First-principles data

Calculations on a sheet of BiSbSe2Te with DFT (r2SCAN) yield a computed maximum gap around the Fermi energy of 1.023 eV and a computed energy gap between occupied and unoccupied states of 1.023 eV.
With DFT-PBEsol, we obtain for the (1 0 0) face of Pb$_4$SnSe$_5$ [I4/mmm, no. 139] (8.8 Å slab) an IP of 4.6 eV.
Calculations on a neutral Al vacancy (site 2 of 3) in InAl3O6 [R3] (40-atom cell, from the pure elements) with PET-OMat-S (machine-learned potential) yield an E$_f$ of 11.7 eV.
With PBE+D4, we obtain for AgAsO$_3$ [C2/c, no. 15] a computed bandgap of 0.8 eV.